DFT results

formula  symmetry  case  theory  remark  result  experiment
Ti3RhPt2  -  (110)-oriented slab, ~8 Å thick ({110} of the parent tetragonal lattice), outermost Pt replaced by Pd  GGA-PBEsol  -  work function Φ 4.3 eV  -
quartz (SiO2)  P3_221  Li at the Si position, 8.33% Li doping  HSE  -  calculated largest gap near EF 4.745 eV; calculated energy of the lowest unoccupied state relative to the highest occupied state 1.326 eV; total spin magnetic moment of the cell 3 μ_B; maximum atom-resolved spin moment 0.709 μ_B  undoped SiO2 (hexagonal, P3121): band gap = 8.9 eV (direct)
K2NaLi3Ni2O4  C222  -  LDA+U  -  net spin moment 0.2 μB/atom  -
In4Al2P3As3  P3m1  neutral P on the Al site (site 1 of 2), 48 atoms per supercell  HSE  doubtful  total spin magnetic moment of the cell 0.000 μ_B  -
MnFe3PtPd  -  (110)-oriented slab, around 8 Å in thickness, indices relative to the ordered structure's axes  HSE  doubtful  work function Φ 4.7 eV  -
In3Te2  -  (11-20) film, about 9 Å thick, with Al for the outermost In  DFT-LDA  -  work function Φ 4.4 eV  -
BeHgZnS3  Imm2  P at the S position (next to 2 Be), substitution level 1/15  BEEF-vdW  -  total spin magnetic moment of the cell 0.999 μ_B; maximum atom-resolved spin moment 0.200 μ_B  -
Mn2Ta2O7  C2/m  -  GGA-PBEsol  not the ground state; doubtful  me* 1.52 mₑ  -
Ga2Al2P3Sb  P3m1  Ge at the Al position (next to 3 P and 1 Sb), 25% Ge doping  GGA-PBEsol  doubtful  total spin magnetic moment of the cell 0.257 μ_B; maximum atom-resolved spin moment 0.079 μ_B  -
In2GaAl2Sb5  I-4m2  -  HSE  -  volume 31 Å³ per atom  -
Y4As3Sb  Cmmm  neutral vacant Y site (next to 4 As and 2 Sb), 32 atoms per supercell  r²SCAN  -  mean density of states in a window of roughly ±0.4 eV centred on EF 0.267 states/eV per atom  -
Mg2HfSnO6  R3  Lu at the Hf position, substitution level 1/4  r²SCAN  -  total spin magnetic moment of the cell 1 μ_B; maximum atom-resolved spin moment 0.103 μ_B  -
D022 VAl3  -  Sr at the vanadium position, substitution level 1/9  r2SCAN+SOC  -  mean density of states in a window of roughly ±0.4 eV centred on EF 0.292 states/eV per atom  -
Mg2GeSiO6  P2_1/c  (010)-oriented surface, film 7.6 angstroms in thickness  GGA-PBEsol  -  surface energy γ 1.5 J/m^2  -
V3W6Cr2  C2/m  (110) surface, 4.2 Å film  r²SCAN  -  average nearest-neighbor distance ⟨dNN⟩ 2.403 Å; z_max − z_min of the slab's atomic positions 2.700 Å; shortest interatomic distance 2.299 Å  -
TiTaMo3  Fmm2  (010) surface, 6.8 Å film  r2SCAN+SOC  -  work function Φ 4.8 eV  -